aqueous [V(C3H2O4)(H2O)4]⁺ ion, octahedral, triplet, ligand bound by 2 carboxyl O; ligand, in any protonation state: malonate by ωB97M-V/SMD//B3LYP-D4 with 12 explicit outer waters => total intrinsic atomic orbital charge on the outer waters 0.52 e
[AsO(PO4)(OH)]³⁻(aq), trigonal pyramidal, singlet, ligand bound by 1 phosphoryl O; ligand, in any protonation state: phosphate by ωB97M-V/SMD//B3LYP-D4 with 12 explicit outer waters => total intrinsic atomic orbital charge on the outer waters -0.96 e
aqueous [Ce(SO4)(H2O)7]²⁺ ion, tricapped trigonal prismatic, singlet, ligand bound by 2 sulfuryl O; ligand, in any protonation state: sulfate by ωB97M-V/SMD//B3LYP-D4 with 12 explicit outer waters => total intrinsic atomic orbital charge on the outer waters 0.68 e
aqueous [Ce(C2O4)(H2O)7]⁺, capped square antiprismatic, doublet, ligand bound by 2 carboxyl O; ligand, in any protonation state: oxalate by ωB97M-V/SMD//B3LYP-D4 with 12 explicit outer waters => total intrinsic atomic orbital charge on the outer waters 0.25 e
[Sr(C5H7O2)(OH)(H2O)5] species in an aqueous medium, dodecahedral, singlet, ligand bound by 2 carbonyl O; ligand, in any protonation state: acetylacetonate by ωB97M-V/SMD//B3LYP-D4 with 12 explicit outer waters => total intrinsic atomic orbital charge on the outer waters -0.13 e
aqueous [WOF5(OH)]³⁻, pentagonal bipyramidal, doublet by ωB97M-V/SMD//B3LYP-D4 with 12 explicit outer waters => total intrinsic atomic orbital charge on the outer waters -0.79 e
triply charged cation [Cr(C2H7NO)(C2H8NO)(OH)(H2O)2]³⁺ in water, octahedral, quartet, ligand bound by 2 alcohol OH and 1 amine N, protonated at amine N and coordinated alcohol O ×2; ligand, in any protonation state: ethanolamine by ωB97M-V/SMD//B3LYP-D4 with 12 explicit outer waters => total intrinsic atomic orbital charge on the outer waters 0.62 e
aqueous [Ce(C3H2O4)2(OH)(H2O)2]²⁻, pentagonal bipyramidal, doublet, ligand bound by 4 carboxyl O; ligand, in any protonation state: malonate by ωB97M-V/SMD//B3LYP-D4 with 12 explicit outer waters => total intrinsic atomic orbital charge on the outer waters -0.58 e
[NbO(C2H4NO2)(C2H5NO2)(OH)2] species in an aqueous medium, octahedral, singlet, ligand bound by 1 amine N and 2 carboxyl O, protonated at amine N; ligand, in any protonation state: glycinate by ωB97M-V/SMD//B3LYP-D4 with 12 explicit outer waters => total intrinsic atomic orbital charge on the outer waters -0.10 e
[Ge(C4H3O5)(OH)3]²⁻ anion in water, trigonal bipyramidal, singlet, ligand bound by 1 alcohol O and 1 carboxyl O; ligand, in any protonation state: L-malate by ωB97M-V/SMD//B3LYP-D4 with 12 explicit outer waters => total intrinsic atomic orbital charge on the outer waters -0.52 e
aqueous [Ti(NO3)(H2O)5]²⁺, pentagonal bipyramidal, doublet, ligand bound by 2 O; ligand, in any protonation state: nitrate by ωB97M-V/SMD//B3LYP-D4 with 12 explicit outer waters => total intrinsic atomic orbital charge on the outer waters 0.72 e
aqueous [Co(C6H5N3)2(H2O)4]²⁺ ion, octahedral, quartet, ligand bound by 2 ring N, protonated at ring N ×2; ligand, in any protonation state: benzotriazole by ωB97M-V/SMD//B3LYP-D4 with 12 explicit outer waters => total intrinsic atomic orbital charge on the outer waters 0.45 e